DFT results

The reaction MoCl5 → MoCl4* + Cl* at a full inhibitor layer of butanethiol (bound by BuSH → C4H9S* + ½ H2; 5.6 per nm²) on bare TiN(100) slab (surface cell area 1.78 nm²) was studied in r2SCAN+rVV10 (remark: not checked against measurements; other bonds change too; the inhibitors move aside, over an unknown barrier; the reference layer relaxed to a lower form; the top may be a constrained point on the way into the layer), where its transition-state energy relative to the separated reactants equals 1.54 eV and its transition-state destabilization by the inhibitor (positive if raised), inhibited minus uninhibited surface at their respective best sites equals 7.17 eV. Within r2SCAN+rVV10, the band of the O-H stretch of weakly hydrogen-bonded OH bonded to Si (2 modes per cell) at the reacting site before the step Mo(CO)6 → Mo(CO)5* + CO on α-cristobalite SiO2(101) surface with 4.9 single silanol groups per nm² (1.6 nm² surface cell) (remark: such values missed their lab check in r2SCAN+rVV10; rough for a hydrogen-bonded group) is found to have an anharmonic wavenumber estimated from a Morse potential of 3499 cm⁻¹.